{"compound": "Cl2 Fe2 O4 Sr3", "space_group": "I4/mmm, no. 139", "method": "HSE06", "theoretical smallest valence-to-conduction band separation at the same k-point [eV]": 3.46}
{"compound": "Magnéli phase V5O9", "space_group": "P-1", "method": "r2SCAN+U", "reflectance dip wavelength [nm]": 520, "dip reflectance [%]": 13}
{"compound": "Rb2SiOSe2", "space_group": "C2/m", "method": "r2SCAN+rVV10 shifted to the HSE06 gap", "static refractive index n(0)": 1.85, "high-frequency dielectric constant ε_∞": 3.40, "refractive index n (λ = 589 nm)": 1.90, "Δn (long-wavelength limit)": 0.215, "optical anisotropy Δn (589 nm)": 0.251, "Abbe value": 22}
{"compound": "Au1 Ca1 Se3 Y1", "space_group": "P2_1/m, no. 11", "method": "r2SCAN", "ratio of bulk to shear moduli (K/G)": 2.35, "P-wave velocity V_P [km s⁻¹]": 3.58, "speed of sound (transverse waves) [km s⁻¹]": 1.86, "average elastic wave velocity v_m [km s⁻¹]": 2.09, "Θ_D [K]": 213, "minimum lattice contribution to the thermal conductivity [W/mK]": 0.48}
{"compound": "La4 Sn3 Zr1", "space_group": "I4/mcm, no. 140", "method": "r2SCAN", "mean Bader atomic volume of lanthanum [Å³]": 26.1, "mean Bader atomic volume of zirconium [Å³]": 22.5, "mean Bader atomic volume of tin [Å³]": 38.4}
{"compound": "CdI", "space_group": "P-3m1", "method": "r2SCAN+rVV10", "electron effective mass m_n* (density of states) [m_e]": 0.23, "N_c at 300 K [cm^-3]": 2.7e+18, "energy separation between the two lowest conduction bands [eV]": 1.87, "effective mass (holes) [m_e]": 0.71, "hole density-of-states effective mass [m_e]": 2.4, "valence band effective density of states N_v at 300 K [cm^-3]": 9.5e+19}
{"compound": "Cs3 F7 Pb2", "space_group": "I4/mmm, no. 139", "method": "r2SCAN", "formation enthalpy [eV/atom]": -2.72}
{"compound": "Bi1 La2 Ni1 O6", "space_group": "P2_1/c, no. 14", "method": "r2SCAN+U", "Drude plasma frequency [eV]": 0.45, "r.m.s. Fermi speed [×10⁵ m/s]": 1.24, "figure of merit ρ_0λ [×10⁻¹⁶ Ω m²]": 318, "plasma frequency along the direction where it is lowest [eV]": 0.37, "largest intraband plasma frequency [eV]": 0.57, "resistivity scaling figure of merit ρλ for the best axis [×10⁻¹⁶ Ω m²]": 217}
{"compound": "Fr2WI6", "space_group": "Fm-3m", "method": "r2SCAN+U+rVV10", "conduction-band effective mass [m_e]": 4.80}
{"compound": "Cd1 Cs1 Te3 U1", "space_group": "Cmcm, no. 63", "method": "r2SCAN+rVV10", "magnetization [T]": 0.15}
{"compound": "C1 La8 N3 O4", "space_group": "R-3m, no. 166", "method": "r2SCAN", "unscreened intraband plasma energy [eV]": 4.56, "lowest plasmon energy [eV]": 12.02, "solar energy absorption of an opaque layer [%]": 57, "luminous transmittance T_lum for a 10 nm thin film [%]": 82, "hyperbolic bandwidth [eV]": 0.00, "average imaginary part of the interband relative permittivity (800–2500 nm)": 0.67}
{"compound": "C24H38N2O4", "space_group": "P-1, no. 2", "method": "HSE06", "theoretical smallest valence-to-conduction band separation at the same k-point [eV]": 3.87, "bandgap calculated with spin–orbit coupling (SOC) [eV]": 3.87}